Computed values

Compound  Space group  Method  Result
C18H24CuN6O6  P-1  HSE06 hybrid DFT  calculated E$_{gap}$ 3.52 eV
Cr1 V2 W1  Fm$\bar{3}$m  r2SCAN meta-GGA  nearest-neighbour V–Cr distance 2.61 Å; nearest-neighbour V–W distance 2.61 Å
Rh1 Te4 V1  P2/m  r²SCAN+rVV10  Fermi-level DOS including spin-orbit effects 0.65 per eV per atom
Fe9 V2 Zr1  R$\bar{3}$m  r2SCAN meta-GGA  average QTAIM charge of Zr 1.62 e; average QTAIM charge of V 0.88 e; average QTAIM charge of Fe -0.37 e
Ti3Ga7  C2/m  r2SCAN meta-GGA  ε″ (interband, 3 eV) 18; ε″ (interband, 5 eV) 17
Mn1 Pd4 Sn1  C2/m  r2SCAN meta-GGA  volume per atom 15.7 Å³/atom
Na4TlCl5  Immm  r²SCAN+rVV10  volume per atom 24.1 Å³/atom
Al2 Pd1 Pt1 Sr1  P4/nmm  r2SCAN meta-GGA  real dielectric function ε$_1$(633 nm) -11; imaginary part of the dielectric constant at a wavelength of 633 nm 12
ruarsite (RuAsS)  -  r2SCAN meta-GGA  nearest-neighbour Ru–S distance 2.31 Å; nearest-neighbour As–S distance 2.38 Å
Bi2 Mg8 Rh1  C2/m  r2SCAN meta-GGA  interband ε$_2$ averaged over 800–2500 nm 26
ScNiRuSi2  I-4m2  r2SCAN meta-GGA  volume-normalized absorption cross section of a small nanosphere in water (400–700 nm) 19 μm²/μm³; volume-normalized absorption cross section of a small nanosphere in water (700–1350 nm) 5.1 μm²/μm³
Al1 La1 O6 U1  P$\bar{3}$1c  r²SCAN+SOC  valence-band spin splitting Δ$_v$ 0.00 meV; VB spin-splitting coefficient α 0.00 eV Å; conduction-electron spin splitting 0.00 meV; conduction band spin splitting parameter α$_c$ 0.00 eV Å
Bi1 Li1 Sn1 Te3  P3m1  r²SCAN+rVV10  basal-plane hole effective mass 0.32 m_e; hole effective mass along the c axis 0.41 m_e
Cs1 In1 P1  C2/m  r²SCAN+rVV10  CBM effective mass 0.39 m_e
Ru3 W1  Pmmn  r2SCAN meta-GGA  ε″ (interband, 3 eV) 32; ε″ (interband, 5 eV) 12
Au1 Cu1 O4 Y2  P$\bar{6}$m2  r²SCAN shifted to the HSE06 gap  threshold energy for direct absorption of 1 per micrometer 3.78 eV; calculated absorption edge offset above E$_g$ 0.09 eV; threshold energy for direct absorption of 10 per micrometer 4.02 eV; direct-transition absorption coefficient α(589 nm) 0.00 per μm; photovoltaic efficiency limit of a 0.5 μm film from direct optical transitions 0.3 %